PET-OMat-S (machine-learned potential) predicts that A15 V3Ga (space group Pm-3n) (+1% biaxial strain in the (001) plane) has an energy relative to the unstrained cell of 0.450 meV/atom and a mean in-plane stress, positive in tension of 0.885 GPa.